Calculated properties

compound & space group & method & result \\
\hline
WO2F & I4/mcm & PBE0 & formation energy -2.15 eV atom⁻¹ \\
Nd2Pt8Si & Amm2 & r2SCAN, harmonic & highest phonon frequency calculated with r2SCAN 470 cm^-1; lowest cell-doubling phonon frequency (r2SCAN, negative if imaginary) 25 cm^-1; first phonon band gap edge ratio from r2SCAN (upper/lower, 1 when there is no gap) 1.19; 1D u_rms(Pt) at 0 K (r2SCAN) 0.03029 angstrom; Pt-sublattice mean force constant at the r2SCAN level 195 N/m; 1D u_rms(Pt) at 298 K (r2SCAN) 0.074 angstrom \\